Li2TeSeO6F2 [Cm]; DFT-LDA (remark: doubtful: it includes the strain energy of another functional's geometry); heat of formation -1.51 eV/atom
LuAlBr4Cl2 [C2]; GAM (remark: doubtful: it includes the strain energy of another functional's geometry); heat of formation -1.39 eV/atom
PdCu3 [P63/mmc]; r²SCAN; heat of formation -0.09 eV/atom
InIrY2 [P4/mmm]; HSE (remark: doubtful: it includes the strain energy of another functional's geometry); heat of formation -0.76 eV/atom
PtBaGe3 [I4mm]; r²SCAN; heat of formation -0.68 eV/atom
Sr2BaSiO5 [Fmmm]; DFT-LDA (remark: doubtful: it includes the strain energy of another functional's geometry); heat of formation -3.33 eV/atom
AgRuLa2 [P2_1/m]; AM05 (remark: doubtful: it includes the strain energy of another functional's geometry); heat of formation -0.20 eV/atom
SrMgCu2Ag2 [P-3m1]; PET-OMAD-S (machine-learned potential); heat of formation -0.07 eV/atom
CdCuCsS2 [Cmme]; TPSS (remark: doubtful: it includes the strain energy of another functional's geometry); heat of formation -0.69 eV/atom
SnSrCl6 [Fm-3m]; HSE; heat of formation -1.53 eV/atom
Al7Zr4B [P-6m2]; GGA-PBEsol; heat of formation -0.37 eV/atom
SnHgCu2S3Te [Cm]; r²SCAN; heat of formation -0.33 eV/atom
CaTiN2 [Pmmn]; GGA-PBEsol; heat of formation -1.56 eV/atom
H4SnN2F2 [C2/m]; GGA-PBEsol (remark: doubtful: it includes the strain energy of another functional's geometry); heat of formation -1.06 eV/atom
Ag2Cu2Ca [I4/mmm]; optB88-vdW; heat of formation -0.12 eV/atom
ordered Sn0.5Si0.5As [I-42d]; AM05; heat of formation 0.09 eV/atom